Simulation summary

Substitutional Si on the O site in CaC2-type barium dioxide (1 in 16) was studied in r2SCAN, where its ΔE_sub equals 4.15 eV.

Within r2SCAN+rVV10, Fe substituting for Zn in Cu2ZnSnS4 (I-4) (1 in 4) is found to have a ΔE_sub of 0.85 eV.

Within PBEsol, substitutional F on the N site (site 4 of 5) in triclinic Ti6Cr2C3N5 (P1) (1 in 10) is found to have a ΔE_sub of -0.50 eV.

Within rSCAN, Li substituting for B (6-fold site) in alpha-B (R-3m) (1 in 48) (remark: doubtful: it includes the strain energy of another functional's geometry) is found to have a ΔE_sub of 4.00 eV.

Substitutional F on the O site in cubic Sr2TiOsO6 (Fm-3m) (1 in 18) was studied in HSE06 (remark: doubtful: the cell isn't fully relaxed), where its ΔE_sub equals -1.28 eV.

Substitutional Sr on the Zr site in 1T-zirconium(IV) telluride (1 in 9) was studied in TM (remark: doubtful: it includes the strain energy of another functional's geometry), where its ΔE_sub equals 0.97 eV.

Substitutional Br on the Te site in tetragonal Cs2TeI4 (I4/mmm) (1 in 4) was studied in PBEsol (remark: doubtful), where its ΔE_sub equals 1.02 eV.

Within PBEsol, substitutional Si on the Al site in tetragonal Co3PtAl4 (P4/mmm) (1 in 16) is found to have a ΔE_sub of 0.23 eV.